Simulation summary

With r2SCAN ΔSCF on r2SCAN+rVV10 geometries, we obtain for a surface Si atom (bonded to H and 3 Si; 1.0 Å below the adsorbate-free surface's top heavy atom) beside reacted H2O2 (split into 2 × OH (on Si)) on Si(111) surface with each outermost Si atom capped by one H atom (coverage 0.87 × 10¹⁴ cm⁻²) (remark: other products may be lower) a Si 2p3/2 core-electron binding energy (CEBE) from the adsorbate-free substrate's vacuum level on a scale anchored to one measured line of 104.06 eV, a Si 2p3/2 relative binding energy (substrate line set to zero) of 0.06 eV, a Si 2p3/2 core-level shift excluding final-state screening, relative to the same line of the substrate of -0.15 eV and a final-state (screening) contribution to the Si 2p3/2 binding energy shift from the substrate line of 0.21 eV.